Ca2Rh3Au (space group R-3m) by DFT (r2SCAN) -> shear modulus G 53.4 GPa, E 140 GPa, lateral contraction ratio ν 0.31, crystallographic density D_x 8.83 g/cm^3, bulk modulus of elasticity 122 GPa, universal anisotropy index A^U 0.32